Simulation summary

Q: What does RPBE//r²SCAN+rVV10 give for the etch step *RhCl + *Cl → RhCl2(g) (the Rh is an adatom, and takes Cl from the terrace) on Rh(111) with 1.0 Cl/nm² on the terrace (surface area of 0.99 nm² per cell) (remark: not checked against measurements; a higher saddle may lie on the way; its electronic state is in doubt; r2SCAN+rVV10's magnetism here may be an artefact)?
A: The activation barrier is 0.05 eV and the reverse barrier (from the adsorbed products) is 0.34 eV.

Q: What does scalar-relativistic ωB97M-V give for an isolated P⁰–W⁰ atom pair (lowest electronic state found, unrestricted calculation) (remark: unlike r2SCAN's)?
A: The net number of unpaired spins (1.2 Å apart) is 3, the net number of unpaired spins (1.3 Å apart) is 3 and the net number of unpaired spins (1.6 Å apart) is 1.

Task: estimate the B2GP-PLYP-D3(BJ)//ωB97X-D3(BJ) result for the gas-phase dissociative ionization e⁻ + BH2Me → BH2⁺ + CH3 + 2 e⁻ (remark: not checked against measurements).
Answer: thermochemical threshold energy at 0 K 12.60 eV

Task: estimate the r2SCAN result for the chromium interstitial (Cr_i) in diamond (carbon) (remark: a lower state may be missing).
Answer: unpaired electrons (charge +2) 0.0, unpaired electrons (charge +1) 1, unpaired electrons (charge 0) 0.0, unpaired electrons (charge -1) 1, local moment on the Cr atom (charge +1, in its PAW sphere) 0.65 μB and local moment on the Cr atom (charge -1, in its PAW sphere) 0.47 μB

Q: What does r²SCAN+rVV10 give for Br/NiSi(010) (coverage 10.6 atoms nm⁻², clean starting surface, Pnma cell with b shortest) (surface area of 1.13 nm² per cell) (remark: a rebuilt layer, which a real surface needn't reach; from a provisional projection; the starting surface has a lower form)?
A: The mean ICOHP of the intact back bonds to Si before the modification (surface Ni bonded to 1 Br of the added atoms) is -2.11 eV and the mean ICOHP of the intact back bonds to Si after the modification (surface Ni bonded to 1 Br of the added atoms) is -2.24 eV.

Q: What does r²SCAN-D4/SMD//B3LYP-D4 with 12 explicit outer waters give for the electrode reaction [Co(C3H2O4)(H2O)4]⁺ + e⁻ = [Co(C3H2O4)(H2O)4] in aqueous solution (ligand, in any protonation state: malonate) (remark: the method's mean absolute error on like measurements is 0.30 V; a structure keeps a stray imaginary mode)?
A: The standard reduction potential vs SHE is 0.55 V.

Task: estimate the ωB97M-V//ωB97X-D3(BJ) result for the gas-phase dissociative ionization e⁻ + Sc(MeCp)2 → Sc(MeCp) + MeCp⁺ + 2 e⁻ (remark: not checked against measurements; a ground state's spin is unsure).
Answer: thermochemical threshold energy at 0 K 12.49 eV

Task: estimate the RPBE//r²SCAN+rVV10 result for the reaction CCTBA → CO* + C11H10Co2O5* (dissociative adsorption) on bare Al2O3(0001) (α phase) (A = 1.37 nm² per surface cell) (remark: r2SCAN+rVV10 missed its lab check on barriers; a lower path may exist; a more strongly bound state lies off this path).
Answer: activation barrier (from the adsorbed state) 2.21 eV and overall barrier (largest rise from any state to a later one) 2.52 eV

Q: What does r²SCAN + one-dimensional multiphonon theory with HSE06 coupling give for substitutional phosphorus on the oxygen site (P_O) in alpha-quartz silicon dioxide (P3221, no. 154) (M_tot = 1 μ_B at q = +2, M_tot = 2 μ_B at q = +1, metastable state at q = +1) (remark: it has rearranged away from the named sites; a lower electronic state was found; the carrier changes its orbital on the way; one vibration describes it poorly; from an extrapolated curve; other routes probably dominate; such values missed their lab check badly, and real capture can be far faster)?
A: The direct multiphonon capture cross-section at 300 K (electron capture at charge +2) is 2.1e-19 cm².

Q: What does rev-vdW-DF2 give for the reaction Ni(EtCp)2(g) + Al(CH3)3(g) → NiAl(s) + 2 cyclo[C(CHCH3)CHCHCHCH](g) + 3/8 CH3CCH(g) + H2(g) + 15/8 CH4(g) (remark: this method missed its lab check, putting depositions too far uphill)?
A: The electronic reaction energy is -0.08 eV, the reaction free energy with each gas at 1 bar (200 °C) is -2.23 eV, the reaction free energy with each gas at 1 bar (300 °C) is -2.61 eV and the reaction free energy with each gas at 1 bar (400 °C) is -3.00 eV.

Q: What does r²SCAN+rVV10 give for one Li atom on free-standing pristine monolayer InSe (remark: this method missed its lab check; may not be converged)?
A: The binding energy (at its deepest site, against the free atom, positive if bound) is 1.59 eV, the energy relative to the free atom (at the transition state for passing through) is -0.43 eV, the energy relative to bulk Li (at its deepest site) is 0.03 eV and the energy relative to bulk Li (at the transition state for passing through) is 1.19 eV.

Q: What does r²SCAN+rVV10 give for the etch step (*Si)(*SiH)2SiCl + HCl(g) → (*Si)(*SiH)SiCl2 + *SiH2 (HCl breaking the Si-Si chain bond) on H-covered Si(110) with one adatom bound to each topmost Si (simulation cell of 1.25 nm²)?
A: The Si-Cl distance at the transition state (a bond that the reaction forms) is 2.69 Å, the Si-H distance at the transition state (a bond that the reaction forms) is 1.63 Å, the Cl-H distance at the transition state (a bond that the reaction breaks) is 2.01 Å, the Si-Si distance at the transition state (a bond that the reaction breaks) is 2.82 Å and the lower bound on the transition state's imaginary frequency is 351 cm-1.